We ran r2SCAN+rVV10 on Cs2LiIrCl6 (P-3m1) and found that its electron DOS effective mass is 5.9 m_e, its effective conduction band density of states (300 K) is 3.6e+20 per cm³, its energy distance from the lowest conduction band to the next is 0.20 eV, its hole effective mass m_h* is 3.9 m_e, its hole DOS effective mass is 7.3 m_e and its effective density of states in the valence band at 300 K is 4.9e+20 per cm³.

When Hg6Ge2O7 (C2/m) is calculated with r2SCAN shifted to the HSE06 gap, the index of refraction for b-polarized light (589 nm) is 2.24, the 589 nm refractive index for polarization 4° off the c-axis is 2.29 and the refractive index at 589 nm nearly normal to the bc plane is 2.79.